Computed values

ωB97X-D3(BJ) predicts that the gas-phase abstraction (η6-ethylbenzene)(η4-1,3-butadiene)ruthenium + Br → Ru(cyclo[C(CHCH3)CHCHCHCHCH])(CH2CHCHCH2) + HBr (PhEt: ethylbenzene) has a S(TS) − S(separated reactants) at 298 K and 1 bar on the doublet spin surface of -122.0 J/(mol K) and a ZPE correction to the doublet barrier height measured from the isolated reactants of -18.9 kJ/mol. RPBE at r²SCAN's lattice gives a complex of an As atom occupying a N lattice site and a B atom occupying a Ga lattice site in wurtzite GaN (P63mc, #186) (Cs geometry, charge q = +1) an interatomic distance d_B–N from the defect B, averaged over 3 adjacent N atoms of 1.577 Å. rev-vdW-DF2 gives an ordered monolayer of the alcohol C18H38O (R-OH → RO* + H*, R = octadecyl, H* on a surface anion) on bare monoclinic ZrO2(001) (3.73 molecules per nm², 1 per cell) (remark: this kind of calculation missed its lab check) a coating thickness t (highest atom of the surface before coating to highest atom of the monolayer, H ignored) of 15.4 Å. DD-PBE0 on HSE06 geometries gives a complex of interstitial N and interstitial N in w-AlN (charge +1, spin 1/2, about C1 symmetry, nucleus: Al with 4 N at 1.85 to 1.88 Å, 2.91 Å from the atom with the most spin) an aluminum-27 nuclear quadrupole coupling eQV_zz/h of -4.27 MHz and a site spin magnetisation (Voronoi-cell integration) of 0.009 electrons. r2SCAN meta-GGA gives a Pb atom occupying a Hf lattice site in HfO4Zr (P21, #4) (ordered phase of the alloy) (remark: this charge state isn't settled) a r_min(Pb–O), charge state q = +2 of 2.04 Å, a Pb dopant offset from the lattice site at q = +2 of 0.19 Å, a r_min(Pb–O), charge state q = +1 of 2.11 Å and a Pb dopant offset from the lattice site at q = +1 of 0.06 Å. PBEsol on HSE06 geometries predicts that a Co atom occupying a La lattice site in hexagonal La2O3 (charge -2, spin 1, about C1 symmetry, nucleus: La with 7 O at 2.37 to 2.71 Å and 1 Co at 3.10 Å, 3.1 Å from the atom with the most spin) has a site spin magnetisation (Voronoi-cell integration) of -0.017 electrons. r2SCAN meta-GGA gives Ge on Si's site next to P on Si's site in beta-Si3N4 (P63/m) (in its lowest form at each charge) (remark: not checked against measurements) a relaxation volume ΔV_rel of the +1 charge state, Fermi energy at the valence band edge of 1.1 Å³, a ΔV_rel (q = +1, EF = EC) of 3.4 Å³, a dΔE_f/dε for (001) in-plane biaxial strain (positive in tension), q = +1, εF = 0 at the VBM of -43 meV/%, a lowest slope of formation energy vs. tensile strain among defect orientations, uniaxial stress along [100], charge +1, Fermi level at the valence band maximum of -24 meV/% and a formation energy change per unit tensile strain under [100] uniaxial stress, highest value over orientations, q = +1, EF at the valence band maximum of -3 meV/%. r²SCAN ΔSCF on HSE06 geometries predicts that an O atom (bonded to 3 Hf at 2.05 to 2.14 Å; 0.4 Å from the defect's centre; 3.2 Å into the monoclinic HfO2 from the interface) at an O vacancy (charge +2; 3.5 Å into the monoclinic HfO2 from the interface) in a stack of m-phase HfO2(001) on an amorphous SiO2 layer (remark: atoms' shifts narrowly missed their lab check; one small model of the interface; atoms move off their sites; the defect has rebonded away from its first site) has an O 1s core-level shift relative to the same atom in the defect-free structure of 1.13 eV. ωB97M-V/SMD//B3LYP-D4 predicts that aqueous cleavage of the Si-P bond in SiF3-PH2 (cluster model of phosphorus-doped silicon) by HF2⁻ (with 3 extra explicit water molecules and 1 M etchant, via an associative route) (remark: this method missed its lab check) has a ΔE_elec of TS4 (Si–P cleavage) vs. separated reactants of -161.5 kJ/mol and a ΔE_elec of the product complex vs. separated reactants of -195.3 kJ/mol. r²SCAN-D4//ωB97X-D3(BJ) gives gaseous Cr(CO)4(SMe2)⁺ (doublet, cation of: tetracarbonyl(dimethyl sulfide)chromium) (remark: a ground state's spin is unsure) a quartet-state electronic energy with respect to the doublet state of 0.27 eV. rev-vdW-DF2 predicts that atomic Si adsorbed on Si-terminated NbSi2(10-12) precovered with 13.7 Si per nm² (surface cell area 1.53 nm²) (remark: the surface itself rearranges; the layer has a lower arrangement that the search missed) has a nearest-neighbor distance from adsorbate Si to surface Si of 2.40 Å. RPBE on r²SCAN geometries predicts that interstitial Zr in amorphous Ni55W45 (seeded in the largest open-volume sites and relaxed, site-averaged) (remark: not checked against measurements; a learned potential made the glass; other atoms move most in some hops) has a solution energy at the transition state of the lowest-barrier hop (bulk Zr reference) of 2.35 eV. HSE06 on r²SCAN geometries gives an O atom (bonded to 3 In and 1 Ga; 3.28 Å from the defect) at an O vacancy (charge 0; the missing O was bonded to 1 In and 2 Ga; nearest metals Ga at 1.5 Å, In at 1.9 Å, Ga at 2.4 Å, In at 3.2 Å and Ga at 3.6 Å) in amorphous InGaO_x (In/Ga = 1/2) (remark: such values missed their lab check; a learned potential made the glass) a ¹⁷O quadrupolar coupling constant C_Q of 2.98 MHz. HSE06 hybrid DFT gives interstitial C near the interface of Al2O3 on 4H-SiC(0001) (4.0 Å into the amorphous Al2O3 from interface 2, the C face, (000-1), of 4H-SiC against Al2O3, bonded to 1 Al + 2 O at charge +2, bonded to 5 Al at charge -4) (remark: one site in one model; this method missed its lab check) an isotropic part of the C-13 hyperfine tensor on the atom with the most spin, charge state +1 of 38.7 MHz. r2SCAN meta-GGA predicts that an O atom (bonded to 3 Ga at 1.85 to 1.89 Å) in amorphous InGaO_x (In/Ga = 1/5) (undefected host, quenched structure no. 6) (remark: such values missed their lab check; a learned potential made the glass) has a ¹⁷O quadrupolar coupling constant C_Q of 6.60 MHz and an asymmetry ηQ of the quadrupole coupling tensor of 0.20. LAK on r²SCAN geometries gives an O atom (neighbours Ga at 1.79 Å (which has 4 O), Ga at 1.95 Å (4 O), Zn at 1.99 Å (4 O); 2.53 Å from the defect) at an O vacancy holding one H (charge -1; as H on metal; the missing O was bonded to 3 Ga; nearest metals Ga at 1.5 Å, Ga at 2.0 Å, Zn at 2.7 Å, Ga at 2.8 Å and Zn at 3.4 Å) in amorphous GaZnO_x (Ga/Zn = 2/1) (remark: such values missed their lab check; a learned potential made the glass; metals trap two of the electrons) a ¹⁷O quadrupolar coupling constant C_Q of 5.56 MHz and an asymmetry ηQ of the quadrupole coupling tensor of 0.50. rev-vdW-DF2 predicts that the formation of AlCl2* and Cl* from AlCl3* on the Al/Sc-terminated Al3Sc(111) slab with N(CH3)2 preadsorbed at a surface density of 4.3 nm⁻² (surface cell area 1.16 nm²) (remark: this method missed its lab check on clean surfaces' barriers; the saddle has no imaginary mode on a rigid slab; the surface itself rearranges; it binds differently on the clean surface) has a coverage-induced shift of the transition-state energy from its clean-surface value, both relative to the gas phase of 0.75 eV. r2SCAN meta-GGA predicts that an In atom (neighbours O at 2.07, 2.15, 2.22 and 2.23 Å; nearest metal Zn at 3.12 Å; 2.8 Å from the defect) with the most spin in its sphere at an O vacancy holding one H (charge 0; as H on metal; the missing O was bonded to 3 In; nearest metals In at 2.0 Å, In at 2.3 Å, Zn at 2.8 Å, In at 2.8 Å and Zn at 3.2 Å) in amorphous InZnO_x (In/Zn = 1/1) (remark: a learned potential made the glass; it may ionize in a larger cell; this form is never the stable one in HSE06) has a s-like net spin within the atom's PAW radius of 0.092 electrons, an α minus β p-electron population in the atom's PAW sphere of 0.056 electrons and a d-projected spin population within the atomic PAW sphere of 0.012 electrons. HSE06 hybrid DFT predicts that a Pd substitutional in diamond (C) (defect charge -2, total spin 1, approximate point group C3v) has a net unpaired spin on all carbon atoms combined of 1.35 electrons and a net unpaired spin on all palladium atoms combined of 0.65 electrons. HISS gives a Si dangling bond (backed by three C) with added NH2 near the interface of SiO2 on the polar faces of 4H-SiC (model 3) (interface 1 (SiO2 on the silicon face, (0001), of 4H-SiC), 0.7 Å into the 4H-SiC) (remark: one site in one model; the site was built around H, so may be tight; a lower structure may be missing; its depth differs with its charge; not checked against measurements) a binding energy of NH2 at the defect relative to a free NH2 radical (positive if bound), same charge 0 before and after of 4.52 eV, a binding energy (positive if bound) relative to a free NH2 radical (Fermi level at the VBM of 4H-SiC) of 2.70 eV, a binding energy (positive if bound) relative to a free NH2 radical (Fermi level at mid-gap of 4H-SiC) of 4.52 eV and a binding energy (positive if bound) relative to a free NH2 radical (Fermi level at the CBM of 4H-SiC) of 4.16 eV. HSE06 hybrid DFT predicts that interstitial H near the interface of Si3N4 on the polar faces of GaN (interface 1: amorphous Si3N4 on the (0001) Ga-terminated face of GaN, site 1.0 Å into the Si3N4, bonded to 1 N at q = +1, to 1 Si at q = -1) (remark: one site in one model; the defect moves or rebonds away from this site; this method missed its lab check; includes rebonding) has a ΔQ (+1/-1) of 7.1 amu^½ Å. PBE0-D3(BJ)//ωB97X-D3(BJ) gives the gas-phase abstraction Rh(EtCp)(CO)2 + OH → Rh(cyclo[C(CHCH3)CHCHCHCH])(CO)2 + H2O (remark: the same calculation in ωB97M-V missed its lab check on activation energies) a Δ‡H at 298 K (doublet PES, referenced to separated reactants) of -38.8 kJ/mol. HSE06 hybrid DFT predicts that interstitial Li in monoclinic As2Se3 (P21/c) has a r_min(Li–Se), charge state q = +1 of 2.65 Å. rev-vdW-DF2 gives the elementary step HfH(NH2)F* → Hf(NH2)F* + H* at the Hf/N-terminated (100) surface of HfN (remark: this method puts whole depositions too far uphill) a ΔEr (each adsorbed species calculated separately) of 0.31 eV. r2SCAN meta-GGA gives an O atom (bonded to 2 In, 1 Ga and 1 Zn at 1.91 to 2.16 Å) in amorphous InGaZnO_x (In/Ga/Zn molar ratio 10/1/1) (undefected host, quenched structure no. 5) (remark: such values missed their lab check; a learned potential made the glass) a ¹⁷O quadrupolar coupling constant C_Q of 3.62 MHz and an asymmetry ηQ of the quadrupole coupling tensor of 0.42. r2SCAN meta-GGA gives Ge in an interstitial position in orthorhombic CMo2 (Pbcn, #60) (remark: not checked against measurements) a solution energy of Ge relative to bulk Ge of 4.90 eV. GGA-PBEsol predicts that W(Ta) Σ3 (112)/[1-10] symmetric tilt grain boundary, bcc W host with Ta at the boundary (Γ = 1/0.74 atoms/nm²) (remark: the same calculation in r2SCAN missed its lab check) has an energy change on moving the solute from a substitutional site in bulk W to the most stable segregation site of 0.04 eV. GGA-PBEsol predicts that Zn diffusion along the [1-100] symmetric tilt boundary with a (11-22) boundary plane in hcp Ru (remark: the same calculation in r2SCAN missed its lab check) has an energy barrier for migration along [1-100] of the pair formed by Zn on a Ru site and a Ru vacancy of 1.97 eV and an energy barrier for migration along [11-2-3] of the pair formed by Zn on a Ru site and a Ru vacancy of 1.45 eV. r²SCAN+rVV10 gives the reaction Zr-O + HCl → Zr-Cl + H-O of one molecule with one Zr-O bond in a-Zr2Al2O7 (at one 2.06 Å bond picked for a low transition state, with the attacked Zr bonded to 7 O, and the leaving O to 1 Al and 2 Zr at angles of 101° and 137° to the bond, before the molecule comes) (remark: a learned potential made the glass) a q_Bader(attacked Zr) of 2.66 e and a q_Bader(leaving O) of -1.43 e. G0W0@ωB97X-D3(BJ)//ωB97X-D3(BJ) predicts that gaseous Si(OMe)3(dmp) (name: (3-dimethylaminopropyl)trimethoxysilane) (remark: not checked against measurements) has an EB of occupied level 24 (numbered from the HOMO, degenerate levels grouped) of 20.2 eV, an EB of occupied level 25 (numbered from the HOMO, degenerate levels grouped) of 22.1 eV, an EB of occupied level 26 (numbered from the HOMO, degenerate levels grouped) of 22.6 eV, an EB of occupied level 27 (numbered from the HOMO, degenerate levels grouped) of 24.5 eV, an EB of occupied level 28 (numbered from the HOMO, degenerate levels grouped) of 28.3 eV and an EB of occupied level 29 (numbered from the HOMO, degenerate levels grouped) of 30.5 eV. r2SCAN meta-GGA gives B-doped diamond (Fd-3m) with [B] = 5.5×10²¹ cm⁻³ (3.12 at.% on C sites) (non-SOC calculation, ordered array of neutral impurities, host at its undoped r2SCAN lattice constants) (remark: the same calculation in HSE06 missed its lab check) a calculated doping-induced band gap change between the host-like band edges of -0.136 eV. rev-vdW-DF2 predicts that the band of the antisymmetric Al-O stretch of OH bonded to three Al (7 modes per cell) on chlorinated α-Al2O3(0001), with 5.1 terminal Cl and 5.1 bridging OH per nm² (cell area 1.4 nm²) (remark: such values missed their lab check in r2SCAN+rVV10) has an intensity-weighted mean harmonic frequency of 633 cm-1.